| Crystal | Space group | System | Method | Remark | Result |
|---|---|---|---|---|---|
| Cr3Se4 | P-1, no. 2 | +3% biaxial strain in the (001) plane, other dimensions held | PBEsol+DMFT | - | maximum long-time d-shell magnetic moment in the paramagnetic phase 3.539 μ_B; largest unscreened (instantaneous) d-shell local moment 3.740 μ_B |
| IrRuMoO6 | P3m1, no. 156 | -2.4% biaxial strain in the (0001) plane | PBEsol+DMFT | - | maximum long-time d-shell magnetic moment in the paramagnetic phase 1.783 μ_B; largest unscreened (instantaneous) d-shell local moment 2.144 μ_B |
| GaCrB2O6 | R-3, no. 148 | - | PBEsol+DMFT | - | maximum long-time d-shell magnetic moment in the paramagnetic phase 2.966 μ_B; largest unscreened (instantaneous) d-shell local moment 3.095 μ_B |
| PtFeMnTi | Pmmm, no. 47 | - | PBEsol+DMFT | - | maximum long-time d-shell magnetic moment in the paramagnetic phase 3.184 μ_B; largest unscreened (instantaneous) d-shell local moment 3.424 μ_B |
| AlTi2C MAX phase | P63/mmc, no. 194 | +1.5% biaxial strain in the (10-10) plane | PBEsol+DMFT | - | maximum long-time d-shell magnetic moment in the paramagnetic phase 0.049 μ_B; largest unscreened (instantaneous) d-shell local moment 1.552 μ_B; quasi-particle mass in units of the bare band mass 1.107 |
| Zr2NbB6 | R-3m | on the lattice of NbW2B6 | PBEsol+DMFT | - | maximum long-time d-shell magnetic moment in the paramagnetic phase 0.087 μ_B; largest unscreened (instantaneous) d-shell local moment 1.669 μ_B; quasi-particle mass in units of the bare band mass 1.021 |
| trimanganese silicide (Mn3Si) | Fm-3m, no. 225 | +0.5% biaxial strain in the (001) plane | PBEsol+DMFT | - | maximum long-time d-shell magnetic moment in the paramagnetic phase 2.230 μ_B; largest unscreened (instantaneous) d-shell local moment 2.704 μ_B |
| ZnMnSrSb | P4/nmm, no. 129 | - | PBEsol+DMFT | not the ground state | maximum long-time d-shell magnetic moment in the paramagnetic phase 3.140 μ_B; largest unscreened (instantaneous) d-shell local moment 3.376 μ_B |
| NiLaLi2 | Cmcm, no. 63 | - | PBEsol+DMFT | - | maximum long-time d-shell magnetic moment in the paramagnetic phase 0.047 μ_B; largest unscreened (instantaneous) d-shell local moment 0.971 μ_B; quasi-particle mass in units of the bare band mass 1.089 |
| Al9Mn3Y | C2/m, no. 12 | - | PBEsol+DMFT | - | maximum long-time d-shell magnetic moment in the paramagnetic phase 0.900 μ_B; largest unscreened (instantaneous) d-shell local moment 2.148 μ_B; quasi-particle mass in units of the bare band mass 1.688 |
| CrLuB4 | Cmmm, no. 65 | - | PBEsol+DMFT | - | maximum long-time d-shell magnetic moment in the paramagnetic phase 0.210 μ_B; largest unscreened (instantaneous) d-shell local moment 1.893 μ_B; quasi-particle mass in units of the bare band mass 1.222 |
| Mn4N | Pm-3m | +0.8% uniaxial strain along [111] | PBEsol+DMFT | - | maximum long-time d-shell magnetic moment in the paramagnetic phase 3.054 μ_B; largest unscreened (instantaneous) d-shell local moment 3.387 μ_B |
| Au6PdCoMn | Cm, no. 8 | - | PBEsol+DMFT | - | maximum long-time d-shell magnetic moment in the paramagnetic phase 4.015 μ_B; largest unscreened (instantaneous) d-shell local moment 4.092 μ_B |
| Al3FeMn2 | P4/mmm, no. 123 | -1% biaxial strain in the (001) plane | PBEsol+DMFT | - | maximum long-time d-shell magnetic moment in the paramagnetic phase 2.113 μ_B; largest unscreened (instantaneous) d-shell local moment 2.658 μ_B |
| Mn3NiAl4 | Pmmm | - | PBEsol+DMFT | - | maximum long-time d-shell magnetic moment in the paramagnetic phase 2.213 μ_B; largest unscreened (instantaneous) d-shell local moment 2.696 μ_B |
| Co7Mo6 μ phase | - | at 4.5 GPa | PBEsol+DMFT | - | maximum long-time d-shell magnetic moment in the paramagnetic phase 0.461 μ_B; largest unscreened (instantaneous) d-shell local moment 1.777 μ_B; quasi-particle mass in units of the bare band mass 1.378 |
| AgCrZr2 | P4/mmm, no. 123 | - | PBEsol+DMFT | - | maximum long-time d-shell magnetic moment in the paramagnetic phase 0.548 μ_B; largest unscreened (instantaneous) d-shell local moment 2.005 μ_B; quasi-particle mass in units of the bare band mass 1.243 |
| NiYS3 | Pnma, no. 62 | -2% biaxial strain in the (001) plane | PBEsol+DMFT | - | maximum long-time d-shell magnetic moment in the paramagnetic phase 0.169 μ_B; largest unscreened (instantaneous) d-shell local moment 1.097 μ_B; quasi-particle mass in units of the bare band mass 1.232 |
| Ta7Co | Pm-3 | - | PBEsol+DMFT | - | maximum long-time d-shell magnetic moment in the paramagnetic phase 0.188 μ_B; largest unscreened (instantaneous) d-shell local moment 1.551 μ_B; quasi-particle mass in units of the bare band mass 1.061 |
| Sn3NiRu2 | Cmmm, no. 65 | on the lattice of Fe2NiSn3 | PBEsol+DMFT | - | maximum long-time d-shell magnetic moment in the paramagnetic phase 0.337 μ_B; largest unscreened (instantaneous) d-shell local moment 1.491 μ_B; quasi-particle mass in units of the bare band mass 1.393 |
| Sn2Nb | P6422, no. 181 | - | PBEsol+DMFT | - | maximum long-time d-shell magnetic moment in the paramagnetic phase 0.169 μ_B; largest unscreened (instantaneous) d-shell local moment 1.775 μ_B; quasi-particle mass in units of the bare band mass 1.113 |
| BaMn2PBi | I4mm, no. 107 | - | PBEsol+DMFT | not the ground state | maximum long-time d-shell magnetic moment in the paramagnetic phase 2.457 μ_B; largest unscreened (instantaneous) d-shell local moment 2.934 μ_B |
| NiBaS2O8 | R-3, no. 148 | - | PBEsol+DMFT | - | maximum long-time d-shell magnetic moment in the paramagnetic phase 1.884 μ_B; largest unscreened (instantaneous) d-shell local moment 1.915 μ_B |
| FeGaAl | P42/mmc | - | PBEsol+DMFT | not the ground state | maximum long-time d-shell magnetic moment in the paramagnetic phase 0.727 μ_B; largest unscreened (instantaneous) d-shell local moment 1.802 μ_B; quasi-particle mass in units of the bare band mass 2.098 |
| Mo3MnIr4 | Cmmm | - | PBEsol+DMFT | - | maximum long-time d-shell magnetic moment in the paramagnetic phase 2.109 μ_B; largest unscreened (instantaneous) d-shell local moment 2.826 μ_B |
| Cu2CoSc3 | P4/mmm, no. 123 | - | PBEsol+DMFT | - | maximum long-time d-shell magnetic moment in the paramagnetic phase 0.298 μ_B; largest unscreened (instantaneous) d-shell local moment 1.435 μ_B; quasi-particle mass in units of the bare band mass 1.233 |
| PdFeSe4 | R-3, no. 148 | - | PBEsol+DMFT | - | maximum long-time d-shell magnetic moment in the paramagnetic phase 0.684 μ_B; largest unscreened (instantaneous) d-shell local moment 1.802 μ_B; quasi-particle mass in units of the bare band mass 1.483 |
| Au3Ni4Co | Cmmm, no. 65 | - | PBEsol+DMFT | - | maximum long-time d-shell magnetic moment in the paramagnetic phase 1.680 μ_B; largest unscreened (instantaneous) d-shell local moment 1.882 μ_B |
| IrTi2WO8 | Cmm2, no. 35 | - | PBEsol+DMFT | - | maximum long-time d-shell magnetic moment in the paramagnetic phase 0.060 μ_B; largest unscreened (instantaneous) d-shell local moment 1.182 μ_B; quasi-particle mass in units of the bare band mass 1.022 |
| Ti4PdCu | P4/mmm | - | PBEsol+DMFT | - | maximum long-time d-shell magnetic moment in the paramagnetic phase 0.086 μ_B; largest unscreened (instantaneous) d-shell local moment 1.673 μ_B; quasi-particle mass in units of the bare band mass 1.145 |
| Co7Cr | P-6m2, no. 187 | - | PBEsol+DMFT | - | maximum long-time d-shell magnetic moment in the paramagnetic phase 0.601 μ_B; largest unscreened (instantaneous) d-shell local moment 2.101 μ_B; quasi-particle mass in units of the bare band mass 1.748 |
| Tl2LiMnH6 | P-3m1 | - | PBEsol+DMFT | - | maximum long-time d-shell magnetic moment in the paramagnetic phase 2.163 μ_B; largest unscreened (instantaneous) d-shell local moment 2.525 μ_B |